Simulation summary

compound; space group; system; method; remark; result
amorphous In-Ga-Zn oxide (In:Ga:Zn = 1:3:2); -; "O atom (neighbours Ga at 1.92 Å (which has 4 O), Ga at 1.94 Å (4 O), Zn at 2.01 Å (3 O), Zn at 2.07 Å (4 O); 3.51 Å from the defect) at an O vacancy holding one H (charge +1; as H on metal; the missing O was bonded to 1 Ga and 3 Zn; nearest metals Zn at 1.9 Å, Zn at 1.9 Å, Ga at 2.4 Å, Zn at 3.0 Å and Ga at 3.4 Å)"; r²SCAN ΔSCF; "not checked against measurements; a learned potential made the glass; without the cell's charged background, about 0.2 eV higher per unit of positive charge"; O 1s binding energy relative to the average for oxygen in the defect-free film 0.87 eV
amorphous In-Ga mixed oxide with a molar In-to-Ga ratio of 2:1; -; "O atom (neighbours In at 2.03 Å (which has 6 O), In at 2.07 Å (5 O), In at 2.15 Å (6 O); 2.72 Å from the defect) at an O vacancy holding one H (charge +1; as H on metal; the missing O was bonded to 2 In and 2 Ga; nearest metals Ga at 1.8 Å, Ga at 2.6 Å, In at 2.7 Å, Ga at 3.5 Å and Ga at 3.5 Å)"; r²SCAN ΔSCF; "not checked against measurements; a learned potential made the glass; includes a lasting rearrangement of the glass; without the cell's charged background, about 0.2 eV higher per unit of positive charge"; O 1s binding energy relative to the average for oxygen in the defect-free film -0.36 eV
clean TiN(100) surface; -; "O atom (bonded to C and Si, and to Ti of the surface; O-C 1.43 Å, O-Si 1.70 Å, O-surface Ti 2.21 Å) of intact adsorbed Si(OEt)4, areal coverage of 0.86 per square nanometer"; RPBE ΔSCF on r²SCAN+rVV10 geometries; "not checked against measurements; the hole is probably overscreened in this small cell"; core-level O 1s binding-energy shift (relative to O bonded to C and Si in gaseous Si(OEt)4, after adding the adsorbate-free surface's work function) -1.47 eV
amorphous In-Ga-Zn oxide (In:Ga:Zn = 5:1:3); -; O atom (neighbours Ga at 1.90 Å (which has 4 O), Zn at 1.91 Å (4 O), In at 2.13 Å (6 O), Ga at 2.25 Å (5 O)), defect-free, quenched sample 6; HSE06 ΔSCF on r²SCAN geometries; "not checked against measurements; a learned potential made the glass"; O 1s binding energy relative to the average for oxygen in the defect-free film 0.01 eV
amorphous Ga-Zn mixed oxide with a molar Ga-to-Zn ratio of 1:2; -; "O atom (neighbours Ga at 1.85 Å (which has 4 O), Zn at 1.90 Å (4 O), Zn at 1.97 Å (4 O); 3.88 Å from the defect) at interstitial H (charge -1; as H on metal; nearest metals Ga at 1.6 Å, Ga at 2.4 Å, Zn at 3.0 Å, Zn at 3.2 Å and Zn at 3.3 Å)"; HSE06 ΔSCF on r²SCAN geometries; "not checked against measurements; a learned potential made the glass; usually not the lowest form at this charge; includes a lasting rearrangement of the glass; without the cell's charged background, about 0.2 eV higher per unit of positive charge"; O 1s binding energy relative to the average for oxygen in the defect-free film -0.40 eV
amorphous oxide with a metal composition of In:Ga:Zn = 5:1:6; -; O atom (of those within 4 Å) whose 1s level changes most at an O vacancy holding one H (charge +1); r²SCAN ΔSCF; "not checked against measurements; a learned potential made the glass; without the cell's charged background, about 0.2 eV higher per unit of positive charge; some sites include a lasting rearrangement of the glass"; "mean shift in O 1s core-electron binding energy (ΔCEBE) across 21 sites, measured from the oxygen average in the defect-free film 0.15 eV; O 1s chemical shift with respect to the average O 1s binding energy in the defect-free film, lowest of 21 sites -0.67 eV; highest of 21 site-resolved oxygen 1s binding-energy shifts, with the oxygen mean in the defect-free film taken as zero 0.78 eV; ΔBE(O 1s) vs. the defect-free film's O mean, avg. of the 3 sites bonded to 2 In + 1 Ga 0.26 eV; ΔBE(O 1s) vs. the defect-free film's O mean, avg. of the 3 sites bonded to 2 In + 1 Zn 0.07 eV; ΔBE(O 1s) vs. the defect-free film's O mean, avg. of the 7 sites bonded to 1 In + 3 Zn 0.12 eV"
rocksalt magnesium oxide; -; Cd-on-Mg substitution, charge 0, atom: O with 5 Mg at 2.01 to 2.13 Å and 1 Cd at 2.23 Å, 2.2 Å from the defect; r²SCAN ΔSCF; such values missed their lab check; "ΔEB(O 1s) relative to the perfect crystal -0.13 eV; initial-state contribution to the O 1s core-level shift relative to the perfect crystal 0.12 eV; final-state term of the O 1s CLS (referenced to the defect-free bulk) -0.25 eV"
bare (111)-oriented iridium surface; -; "O atom (in C10H9Co2O4; bonded to C; O-C 1.14 Å; one of 2 alike) of reacted dicobalt hexacarbonyl tert-butylacetylene (split into C10H9Co2O4 (on Ir), 2 × CO (on Ir) and H (on Ir)), areal coverage of 0.63 per square nanometer"; RPBE ΔSCF on r²SCAN+rVV10 geometries; "not checked against measurements; other products may be lower; a charge-transfer final state, so the main line may lie higher"; ΔEB(O 1s) + Φ(adsorbate-free surface), relative to gaseous Co2(CO)6(HC≡CtBu), O bonded to C -1.73 eV
amorphous Al2O3 film on amorphous In3GaZn2O8; -; "O atom (bonded to 1 H at 0.98 Å, 1 Zn at 1.97 Å, 1 Ga at 1.98 Å and 1 In at 2.45 Å; bonded to the added H; 1.6 Å into the amorphous In3GaZn2O8 from the interface) at an In vacancy with added 2 H (charge +1; 1.5 Å into the amorphous In3GaZn2O8 from the interface) in a stack"; HSE06 ΔSCF; "atoms' shifts narrowly missed their lab check; one small model of the interface; includes a wider rearrangement of the stack"; O 1s binding energy shift with respect to the same atom without the defect 2.38 eV
monoclinic hafnia; No. 14; defect pair of a W-on-Hf substitution and a Sc-on-Hf substitution, charge +1, atom: O with 1 W at 1.86 Å, 1 Hf at 2.18 Å and 1 Sc at 2.30 Å, 1.9 Å from the defect; HSE06 ΔSCF on r²SCAN geometries; such values missed their lab check; "O 1s binding energy shift with respect to the corresponding site in the pristine bulk 0.87 eV; O 1s core-level binding energy shift relative to the average over O sites in the perfect crystal 0.61 eV"
amorphous In-Ga mixed oxide with a molar In-to-Ga ratio of 1:2; -; "O atom (neighbours Ga at 1.82 Å (which has 4 O), Ga at 1.83 Å (4 O), In at 2.55 Å (5 O); 2.4 Å from the defect) at interstitial H (charge -1; as H on metal; nearest metals Ga at 1.8 Å, In at 2.0 Å, In at 2.1 Å, Ga at 3.0 Å and Ga at 3.6 Å)"; r²SCAN ΔSCF; "not checked against measurements; a learned potential made the glass; usually not the lowest form at this charge; without the cell's charged background, about 0.2 eV higher per unit of positive charge"; O 1s binding energy relative to the average for oxygen in the defect-free film -0.47 eV
α-SiO2(0001) (quartz) with 9.7 geminal Si–OH groups per nm²; -; "O atom (in a molecule with no bond to the surface; bonded to H and C; donating an H bond to O) of intact adsorbed acetic acid, areal coverage of 0.70 per square nanometer"; HSE06 ΔSCF on r²SCAN+rVV10 geometries; not checked against measurements; O 1s binding energy shift relative to O bonded to H and C in gas-phase AcOH -0.27 eV
monoclinic HfO2(001) between Ti3AlC(001) electrodes; -; "O atom (bonded to 1 Al at 1.86 Å and 2 Hf at 2.03 to 2.08 Å; 3.1 Å from the defect's centre; 2.0 Å into the monoclinic HfO2(001) from the electrode's outer plane) at Si on Ti's site (in the electrode's outer plane) in a stack"; PBEsol ΔSCF on r²SCAN geometries; "atoms' shifts narrowly missed their lab check; one small model of the interface; atoms move off their sites; the stack's own moments are left out; the shift's zero is unsure by a few tenths of an eV"; "O 1s core-level shift relative to the mean binding energy 3 to 5.5 Å from the metal in defect-free monoclinic HfO2(001) -0.53 eV; O 1s core-level shift in the initial-state approximation, referenced to the average over sites 3–5.5 Å from the metal in defect-free m-HfO2(001) -0.23 eV; core-hole screening contribution to the O 1s BE shift, referenced to the average over sites 3–5.5 Å from the metal in defect-free m-HfO2(001) -0.30 eV"
amorphous oxide with a metal composition of In:Ga:Zn = 1:3:6; -; "O atom (of a hydroxyl; neighbours Ga at 1.89 Å (which has 4 O), Zn at 2.14 Å (5 O), In at 2.27 Å (5 O); H at 1.005 and 2.28 Å; 1.0 Å from the defect) at two interstitial H from a split H2 (charge 0; as one H on metal and a hydroxyl; the metals nearest to either H are Zn at 1.7 Å, Zn at 1.8 Å, Ga at 2.3 Å, Zn at 2.5 Å and In at 2.7 Å)"; HSE06 ΔSCF on r²SCAN geometries; a learned potential made the glass; O 1s binding energy relative to the average for oxygen in the defect-free film 1.83 eV
ordered Hf0.5Zr0.5O2; No. 7; defect pair of a Ti-on-Hf substitution and a N-on-O substitution, polar orthorhombic phase, Hf and Zr in alternate (001) planes, charge +1, on the O site with 2 Hf at 2.04 to 2.14 Å and 1 Zr at 2.17 Å, atom: O with 1 N at 1.51 Å, 1 Ti at 1.92 Å and 1 Zr at 2.24 Å, 1.5 Å from the defect; HSE06 ΔSCF on r²SCAN geometries; such values missed their lab check; "O 1s binding energy shift with respect to the corresponding site in the pristine bulk 2.01 eV; O 1s core-level binding energy shift relative to the average over O sites in the perfect crystal 1.77 eV"
(0001)-oriented α-Al2O3 with its surface hydroxylated to 15.3 bridging OH per nm²; -; "O atom (in a molecule with no bond to the surface; bonded to C and Hf; one of 4 alike) of intact adsorbed Hf(OtBu)4, areal coverage of 0.73 per square nanometer"; r²SCAN ΔSCF on r²SCAN+rVV10 geometries; not checked against measurements; "core-level O 1s binding-energy shift (relative to O bonded to C and Hf in gaseous Hf(OtBu)4) -0.57 eV; initial-state part of the O 1s shift (relative to O bonded to C and Hf in gaseous Hf(OtBu)4) 0.04 eV; final-state (screening) part of the O 1s shift (relative to O bonded to C and Hf in gaseous Hf(OtBu)4) -0.61 eV"
amorphous InGaZnO4 with a low mass density of 5.53 g cm⁻³; -; "O atom (of a hydroxyl; neighbours Ga at 1.90 Å (which has 5 O), Zn at 2.10 Å (4 O), Zn at 2.13 Å (4 O); H at 0.993 Å; 0.99 Å from the defect) at interstitial H (charge +1; as a hydroxyl; nearest metals Ga at 2.3 Å, Zn at 2.4 Å, Zn at 2.5 Å, Zn at 2.5 Å and Ga at 2.9 Å)"; HSE06 ΔSCF on r²SCAN geometries; "a learned potential made the glass; without the cell's charged background, about 0.2 eV higher per unit of positive charge"; O 1s binding energy relative to the average for oxygen in the defect-free film 1.61 eV
amorphous oxide with a metal composition of In:Ga:Zn = 10:1:1; -; "O atom (neighbours In at 2.04 Å (which has 5 O), In at 2.11 Å (5 O), In at 2.14 Å (5 O); 2.62 Å from the defect) at an O vacancy (charge +2; the missing O was bonded to 4 In; nearest metals In at 2.1 Å, In at 2.4 Å, In at 2.4 Å, In at 2.7 Å and In at 3.6 Å)"; r²SCAN ΔSCF; "not checked against measurements; a learned potential made the glass; without the cell's charged background, about 0.2 eV higher per unit of positive charge"; O 1s binding energy relative to the average for oxygen in the defect-free film -0.21 eV
hydroxylated wurtzite ZnO(0001) with a bridging OH density of 5.6 × 10¹⁴ cm⁻²; -; "O atom (in C2H5O; bonded to C, and to 3 Zn of the surface) of the adsorbed product of the step OH* + EtOH → OEt* + H2O, areal coverage of 0.92 per square nanometer"; HSE06 ΔSCF on r²SCAN+rVV10 geometries; "not checked against measurements; the slab has an unscreened polarization field; the product may have lower forms"; O 1s binding energy shift referenced to O bonded to H and C in gaseous ethanol -4.55 eV
bare (111)-oriented silver surface; -; "O atom (in ClMoO2; bonded to Mo, and to Ag of the surface) of the adsorbed product of the step MoO2Cl2 → MoO2Cl* + Cl*, areal coverage of 0.87 per square nanometer"; RPBE ΔSCF on r²SCAN+rVV10 geometries; "not checked against measurements; the product may have lower forms"; O 1s binding energy shift relative to O bonded to Mo in gas-phase MoO2Cl2 (work function of the adsorbate-free surface added) -3.99 eV
hydroxylated bixbyite In2O3(111), with 3.4 bridging OH per nm²; -; "O atom (in C2H6InO3; bonded to C and O) of the adsorbed product of the step O-InMe2* + O3 → O-InMe(CH2-OOOH)* (earlier: InMe3 binds at O-H and loses Me as CH4), coverage 0.56 per nm²"; PBEsol ΔSCF on r²SCAN+rVV10 geometries; "not checked against measurements; the product may have lower forms; less sure, as electrons probably drifted into a level that the hole pulls down"; ΔBE(O 1s) vs. O bonded to O in O3(g) -3.97 eV
amorphous Ga-Zn mixed oxide with a molar Ga-to-Zn ratio of 1:5; -; "O atom (neighbours Zn at 1.84 Å (which has 4 O), Zn at 1.88 Å (4 O), Zn at 1.89 Å (4 O); 3.46 Å from the defect) at an O vacancy holding one H (charge -1; as H on metal; the missing O was bonded to 4 Zn; nearest metals Zn at 1.6 Å, Zn at 1.8 Å, Zn at 2.1 Å, Zn at 2.3 Å and Zn at 3.1 Å)"; LAK ΔSCF on r²SCAN geometries; "not checked against measurements; a learned potential made the glass; it may ionize in a larger cell; metals trap two of the electrons, and in HSE06 such forms are almost never as stable as charge +1; without the cell's charged background, about 0.2 eV higher per unit of positive charge"; O 1s binding energy relative to the average for oxygen in the defect-free film -0.73 eV
monoclinic HfO2(001) between TaC(001) electrodes; -; "O atom (bonded to 2 Hf at 1.96 to 1.98 Å with an angle of 107°; 2.3 Å from the defect's centre; 3.4 Å into the monoclinic HfO2(001) from the electrode's outer plane) at an O vacancy (2.1 Å into the monoclinic HfO2(001) from the electrode's outer plane) in a stack"; PBEsol ΔSCF on r²SCAN geometries; "atoms' shifts narrowly missed their lab check; one small model of the interface; the stack has a lower, rebuilt form; atoms move off their sites"; "O 1s binding energy shift with respect to the same atom without the defect -0.67 eV; initial-state O 1s binding energy shift relative to the same atom in the defect-free structure -0.50 eV; O 1s ΔBE, final-state part (with defect minus without, same atom) -0.17 eV"
clean Cu2O(111) surface; -; "O atom (bonded to H and C; donating an H bond to O) of intact adsorbed acetic acid, areal coverage of 0.81 per square nanometer"; PBEsol ΔSCF on r²SCAN+rVV10 geometries; "not checked against measurements; another termination may be more stable; the surface is metastable, as it has a lower form; includes a rearrangement of the slab; less sure, as electrons probably drifted into a level that the hole pulls down"; O 1s binding energy shift relative to O bonded to H and C in gas-phase AcOH -1.60 eV